DFT results

Ge(SiH₃)₂(OH)-SiH₃ + H₂O₂ reaction in water (Ge–Si bond oxidation, cluster model of SiGe), 3 further explicit waters, etchant at 1 mol/L, multistep oxidation by PBE0-D3(BJ)/SMD//B3LYP-D4 (remark: this method missed its lab check; the change with temperature is unreliable; ωB97M-V's barriers for Ge and SiGe are far above those from measured etch rates) -> log10 k (Eyring, per bond, k in s⁻¹, 80 °C, 1 M etchant) -0.7